Computed values

MnRu2Al (I4/mmm) (-2% biaxial strain in the (001) plane) was studied in PBEsol, where its net magnetization equals 0.00 Bohr magnetons per atom. L11 NiCu (R-3m) (biaxially strained by -2% in the (0001) plane) was studied in PBEsol (remark: doubtful), where its net magnetization equals 0.04 Bohr magnetons per atom. Within PBE, tetragonal WMn<sub>3</sub>Zn<sub>4</sub> (P4/mmm) is found to have a net magnetization of 1.15 Bohr magnetons per atom. Within WC, rhombohedral Li<sub>8</sub>IrO<sub>6</sub> (R-3) (under an applied pressure of 2.5 GPa) is found to have a net magnetization of 0.07 Bohr magnetons per atom. Within r2SCAN, cubic CoNiCuAl (F-43m) (remark: not the ground state) is found to have a net magnetization of 0.48 Bohr magnetons per atom. Within PBE, FeSi-type MnSi (biaxially strained by +0.5% in the (001) plane) is found to have a net magnetization of 0.49 Bohr magnetons per atom. In experiments on unstrained MnSi (B20, P213), the saturation moment per atom is 0.2 μB (spontaneous moment per Mn; helimagnetic in zero field). monoclinic Cs<sub>4</sub>V<sub>2</sub>S<sub>5</sub> (Cm) (biaxially strained by -1.6% in the (010) plane) was studied in PBEsol, where its net magnetization equals 0.36 Bohr magnetons per atom. Within LDA, KFeSe2 (C2/c) (+1.5% biaxial strain in the (001) plane, other dimensions held) is found to have a net magnetization of 0.00 Bohr magnetons per atom.